[r2SCAN meta-GGA] BaZnSn (11-20) (P6₃/mmc), 4.6 Å thick: valence band maximum below the vacuum level = 3.07 eV
[r2SCAN meta-GGA] Rb₂LiAlH₆ (110) (Fm-3m), 5.6 Å thick: valence band maximum below the vacuum level = 4.24 eV
[BLYP] Sr₄PbS₅ (110) (I4/m), 13.3 Å thick: valence band maximum below the vacuum level = 3.47 eV
[HSE12s] KSnFBr₂ (P2₁/m), free-standing 2D crystal, 2 monolayers: valence band maximum below the vacuum level = 6.44 eV
[HSEsol+SOC] PbCdSnTe3 (Imm2), (100) surface, 4.4 Å film (remark: doubtful: the k-points may have missed a band edge, or a crossing of bands): valence band maximum below the vacuum level = 4.86 eV
[HSEsol] bismuth(III) selenide (100) (P2₁/m), 21.7 Å thick: valence band maximum below the vacuum level = 6.08 eV
[r2SCAN meta-GGA] Li₃Ba₂TaN₄ (001) (C2/c), 9.6 Å thick: valence band maximum below the vacuum level = 2.35 eV
[r2SCAN+D3(BJ)] magnesium sulphide (10-10) (P6₃mc), 6.9 Å thick: valence band maximum below the vacuum level = 6.92 eV